Computed values

Sc2Cu2Ba3O5Se2 in #139 by r2SCAN+rVV10 -> formation energy -2.68 eV/atom
lanthanum chromium osmium oxide (La4Cr3Os3O18) in #8 by r2SCAN -> largest atomic moment 2.17 μB, magnetisation 0.00 T, lead of parallel spins over the best other order -257 meV per magnetic atom
CaLa2Au3Sn3 in R3m by r2SCAN -> formation energy -0.87 eV/atom
ordered LiMg0.5Cd0.5P in #115 by r2SCAN -> density 3.21 g/cm³, energy above competing phases 1 meV/atom, cohesive energy 2.85 eV/atom
Re-Pt-Pb compound Re4Pt5Pb in #65 by PBE -> magnetic moment 0.00 μB/atom
magnesium manganese nitride (MgMn2N3) in #151 by r2SCAN -> formation energy -0.72 eV/atom
AlSrGeF in #156 by r2SCAN -> density 4.14 g/cm³, energy above competing phases 119 meV/atom, cohesive energy 4.31 eV/atom
double perovskite AuBiCs2Br6 by HSE06 -> calculated least direct gap 2.24 eV
Al2Mo3O12 in R-3c by r2SCAN+U -> volume 16.1 Å³/atom
calcite (CaCO3) by r2SCAN+rVV10 -> formation energy -2.47 eV/atom [experiment: formation enthalpy -1206.9 kJ/mol (calcite)]
potassium rhodium oxide (K4RhO4) in #87, compare: mixture by RPBE -> volume in RPBE 21.03 Å³ per atom, formation energy in RPBE -1.057 eV per atom, largest moment on an atom in RPBE 1.29 μB
Y-Ir-Ga compound YIrGa2 in #63 by r2SCAN -> calculated band gap 0.00 eV